{"formula": "amorphous InGaZnO4", "case": "O atom (bonded to 2 Ga and 1 Zn; 3.04 Å from the defect) at interstitial H (charge -1; as H on metal; nearest metals Zn at 1.7 Å, Zn at 1.7 Å, In at 2.6 Å, Ga at 3.3 Å and Zn at 3.3 Å)", "xc": "DFT-r2SCAN", "remark": "such values missed their lab check; a learned potential made the glass; usually not the lowest form at this charge", "¹⁷O NMR quadrupolar coupling parameter C_Q [MHz]": 5.41, "η (EFG)": 0.28}